Cr1 Ir2 Rh1 (space group I-4m2, #119), (100) face, 5.6 Å film / r2SCAN+rVV10 / calculated band gap 0.00 eV
V7Co (space group I4/mmm), (100) surface, 10.3 Å film / HSE06 (remark: doubtful: it includes the strain energy of another functional's geometry) / surface formation energy 2.88 J/m^2